When Ca3LaSn12 [P4/mmm] is calculated with r²SCAN, the R at λ = 450 nm is 74 %, the R at λ = 550 nm is 81 %, the R at λ = 633 nm is 81 % and the R at λ = 650 nm is 82 %. We ran r²SCAN on Ni9RuAl2 [P4/mmm] and found that its R at λ = 450 nm is 63 %, its R at λ = 550 nm is 67 %, its R at λ = 633 nm is 69 % and its R at λ = 650 nm is 69 %. We ran r²SCAN on CuPt2Se4 [Fd-3m] and found that its R at λ = 450 nm is 52 %, its R at λ = 550 nm is 46 %, its R at λ = 633 nm is 43 % and its R at λ = 650 nm is 43 %. When MnNiRuSn [F-43m] is calculated with r²SCAN, the R at λ = 450 nm is 45 %, the R at λ = 550 nm is 48 %, the R at λ = 633 nm is 51 % and the R at λ = 650 nm is 51 %. We ran r²SCAN on MgTi3Ir4 [R-3m] and found that its R at λ = 450 nm is 52 %, its R at λ = 550 nm is 49 %, its R at λ = 633 nm is 50 % and its R at λ = 650 nm is 51 %. We ran r²SCAN on Ca3InSn2 [P4/mmm] and found that its R at λ = 450 nm is 41 %, its R at λ = 550 nm is 63 %, its R at λ = 633 nm is 73 % and its R at λ = 650 nm is 73 %. When Ag6AlSb [P4/mmm] is calculated with r²SCAN, the R at λ = 450 nm is 59 %, the R at λ = 550 nm is 64 %, the R at λ = 633 nm is 71 % and the R at λ = 650 nm is 73 %. When NiCu3 [P4/mmm] is calculated with r²SCAN, the R at λ = 450 nm is 59 %, the R at λ = 550 nm is 64 %, the R at λ = 633 nm is 67 % and the R at λ = 650 nm is 68 %. We ran r²SCAN on Y3Mg3CuAgAu [P-6] and found that its R at λ = 450 nm is 54 %, its R at λ = 550 nm is 67 %, its R at λ = 633 nm is 66 % and its R at λ = 650 nm is 67 %. When Na9Sn4 [P63/mmc] is calculated with r²SCAN, the R at λ = 450 nm is 54 %, the R at λ = 550 nm is 39 %, the R at λ = 633 nm is 34 % and the R at λ = 650 nm is 33 %. We ran r²SCAN on V4InC3 [P6_3/mmc] and found that its R at λ = 450 nm is 52 %, its R at λ = 550 nm is 50 %, its R at λ = 633 nm is 58 % and its R at λ = 650 nm is 59 %. We ran r²SCAN on Hf4BiSbAs2 [P-6m2] and found that its R at λ = 450 nm is 47 %, its R at λ = 550 nm is 43 %, its R at λ = 633 nm is 44 % and its R at λ = 650 nm is 44 %. We ran r²SCAN on InHf4N2S [P-6m2] and found that its R at λ = 450 nm is 51 %, its R at λ = 550 nm is 53 %, its R at λ = 633 nm is 54 % and its R at λ = 650 nm is 53 %. We ran r²SCAN on YIrZn [Cmcm] and found that its R at λ = 450 nm is 44 %, its R at λ = 550 nm is 49 %, its R at λ = 633 nm is 55 % and its R at λ = 650 nm is 56 %. We ran r²SCAN on Cu12AuGa3 [P4/mmm] and found that its R at λ = 450 nm is 58 %, its R at λ = 550 nm is 69 %, its R at λ = 633 nm is 80 % and its R at λ = 650 nm is 82 %. When Ba4SnTeBr2 [P2/m] is calculated with r²SCAN+rVV10, the R at λ = 450 nm is 18 %, the R at λ = 550 nm is 21 %, the R at λ = 633 nm is 22 % and the R at λ = 650 nm is 22 %. We ran r²SCAN on La2Ir4GaSi3 [P-4m2] and found that its R at λ = 450 nm is 44 %, its R at λ = 550 nm is 48 %, its R at λ = 633 nm is 51 % and its R at λ = 650 nm is 53 %. When BaSrPt8B2 [P6/mmm] is calculated with r²SCAN, the R at λ = 450 nm is 47 %, the R at λ = 550 nm is 56 %, the R at λ = 633 nm is 53 % and the R at λ = 650 nm is 53 %. When Pd8Ga [I4/mmm] is calculated with r²SCAN, the R at λ = 450 nm is 61 %, the R at λ = 550 nm is 66 %, the R at λ = 633 nm is 70 % and the R at λ = 650 nm is 70 %. When YbCu4Al8 [I4/mmm] is calculated with r²SCAN, the R at λ = 450 nm is 70 %, the R at λ = 550 nm is 65 %, the R at λ = 633 nm is 64 % and the R at λ = 650 nm is 64 %. We ran r²SCAN on Sc2C [Cmcm] and found that its R at λ = 450 nm is 33 %, its R at λ = 550 nm is 40 %, its R at λ = 633 nm is 43 % and its R at λ = 650 nm is 43 %. We ran r²SCAN on ZrTiMnIr [F-43m] and found that its R at λ = 450 nm is 64 %, its R at λ = 550 nm is 61 %, its R at λ = 633 nm is 57 % and its R at λ = 650 nm is 57 %. We ran r²SCAN on Mg3Zn4Ga2 [C2/m] and found that its R at λ = 450 nm is 79 %, its R at λ = 550 nm is 76 %, its R at λ = 633 nm is 72 % and its R at λ = 650 nm is 71 %. We ran r²SCAN on Y3AgAl8 [R3m] and found that its R at λ = 450 nm is 60 %, its R at λ = 550 nm is 63 %, its R at λ = 633 nm is 62 % and its R at λ = 650 nm is 61 %.